Simulation summary

At the HSE06 hybrid DFT level, boron replacing hafnium (BHf) in monoclinic hafnium oxide (P21/c, #14) (net spin 2 μB at charge +1 and 1 μB at charge 0) (remark: it has rearranged away from the named sites; the same atoms are lower as another defect; the host also self-traps holes; such energies were too low in their lab check) shows a vertical valence-band-to-defect transition energy, initial charge +1 of 1.77 eV.